First-principles data

[GGA-PBEsol] Ir (Fm-3m, #225), Zn randomly substituted for Ir, 2.9 defects per 100 lattice sites: typical nearest-neighbor distance d(Zn–Zn) = 4.48 Å, typical distance d(Zn–Ir) to the closest Ir atom = 2.70 Å, typical nearest-neighbor distance d(Ir–Ir) = 2.70 Å